First-principles data

Compound	Symmetry	Case	Theory	Result
HfAuAl	F-43m	-0.5% biaxial strain in the (001) plane	LDA	energy difference ΔE with respect to the unstrained lattice 0.652 meV per atom; mean biaxial stress (tension positive) -1.054 GPa
BaSrTe2	R-3m	uniaxial strain ∥ [11-20]: -1.5%	PBEsol	energy difference ΔE with respect to the unstrained lattice 1.082 meV per atom; longitudinal stress in uniaxial tension (+) or compression (−) -0.594 GPa
TaNbW2Mo8	P-1	-1.2% biaxial strain parallel to (100)	MACE-MPA-0 (machine-learned potential)	energy difference ΔE with respect to the unstrained lattice 6.914 meV per atom; mean biaxial stress (tension positive) -5.845 GPa
RuCoNiAl3	P4mm	+1% biaxial strain parallel to (001)	PET-OMat-S (machine-learned potential)	energy difference ΔE with respect to the unstrained lattice 2.205 meV per atom; mean biaxial stress (tension positive) 2.827 GPa
Mg2C	Fm-3m	-1.5% biaxial strain parallel to (001)	BLYP	energy difference ΔE with respect to the unstrained lattice 5.332 meV per atom; mean biaxial stress (tension positive) -4.294 GPa
Cs2CaCd2S4	C2/m	uniaxial strain ∥ [100]: -2.4%	PBEsol	energy difference ΔE with respect to the unstrained lattice 2.200 meV per atom; longitudinal stress in uniaxial tension (+) or compression (−) -1.067 GPa
GaGeP	P3m1	shear strain of +3% between the [0001] and [11-20] directions	r2SCAN+D3(BJ)	energy difference ΔE with respect to the unstrained lattice 3.004 meV per atom; shear stress σs 1.538 GPa
ThNBr	P4/nmm	-1.5% biaxial strain parallel to (001)	r2SCAN	energy difference ΔE with respect to the unstrained lattice 4.539 meV per atom; mean biaxial stress (tension positive) -2.220 GPa
MgCdZn2S4	Cm	+1.6% biaxial strain in the (001) plane	PET-OMat-S (machine-learned potential)	energy difference ΔE with respect to the unstrained lattice 2.979 meV per atom; mean biaxial stress (tension positive) 1.322 GPa
cubic Na3Sb	Fm-3m	+0.75% biaxial strain in the (001) plane	PBEsol	energy difference ΔE with respect to the unstrained lattice 0.140 meV per atom; mean biaxial stress (tension positive) 0.117 GPa
Zn3HgW2O8	P1	-1.2% uniaxial strain along [001]	PBEsol	energy difference ΔE with respect to the unstrained lattice 0.379 meV per atom; longitudinal stress in uniaxial tension (+) or compression (−) -0.736 GPa
Hf2TiZr6Ag3	Cmmm	+3% biaxial strain in (001), no Poisson relaxation	SevenNet-l3i5 (machine-learned potential)	energy difference ΔE with respect to the unstrained lattice 20.77 meV per atom; mean biaxial stress (tension positive) 4.881 GPa
CuAgB2S4	I-4	-1.2% biaxial strain parallel to (100)	r2SCAN+D4	energy difference ΔE with respect to the unstrained lattice 2.052 meV per atom; mean biaxial stress (tension positive) -1.842 GPa
GaAl2P2As	I-4m2	uniaxially strained by +4.5% along [110], zero transverse strain	PBEsol+D3	energy difference ΔE with respect to the unstrained lattice 16.04 meV per atom; longitudinal stress in uniaxial tension (+) or compression (−) 5.381 GPa
alpha-V2O5	-	+1.5% biaxial strain parallel to (100)	r2SCAN+rVV10	energy difference ΔE with respect to the unstrained lattice 2.203 meV per atom; mean biaxial stress (tension positive) 1.833 GPa
BeHF	I212121	-2% biaxial strain parallel to (100)	MS1	energy difference ΔE with respect to the unstrained lattice 2.649 meV per atom; mean biaxial stress (tension positive) -1.416 GPa
Ga2Al3PSb4	R3m	shear strain of +1.5% between the [0001] and [11-20] directions	MACE-MPA-0 (machine-learned potential)	energy difference ΔE with respect to the unstrained lattice 0.457 meV per atom; shear stress σs 0.352 GPa
wurtzite ZnSe	P63mc	+1% biaxial strain parallel to (11-20)	r2SCAN	energy difference ΔE with respect to the unstrained lattice 1.596 meV per atom; mean biaxial stress (tension positive) 1.221 GPa
CaIrO3-type MgGeO3	-	+1% biaxial strain in (100), no Poisson relaxation	CHGNet 0.3.0 (machine-learned potential)	energy difference ΔE with respect to the unstrained lattice 2.072 meV per atom; mean biaxial stress (tension positive) 3.488 GPa
Mg2CdZnTe4	P-4m2	+1% biaxial strain in the (110) plane	PBEsol	energy difference ΔE with respect to the unstrained lattice 0.761 meV per atom; mean biaxial stress (tension positive) 0.402 GPa
CdZnS2	P3m1	+2% biaxial strain in (0001), no Poisson relaxation	r2SCAN	energy difference ΔE with respect to the unstrained lattice 7.201 meV per atom; mean biaxial stress (tension positive) 2.679 GPa
Al5PBi2Sb2	R3m	-0.8% biaxial strain parallel to (0001)	PBEsol	energy difference ΔE with respect to the unstrained lattice 1.285 meV per atom; mean biaxial stress (tension positive) -0.919 GPa
BeHgS2	P-4m2	uniaxial strain ∥ [001]: -0.75%	LDA	energy difference ΔE with respect to the unstrained lattice 0.233 meV per atom; longitudinal stress in uniaxial tension (+) or compression (−) -0.500 GPa
ZrAuGa	F-43m	+0.75% uniaxial strain along [001]	r2SCAN	energy difference ΔE with respect to the unstrained lattice 0.354 meV per atom; longitudinal stress in uniaxial tension (+) or compression (−) 0.759 GPa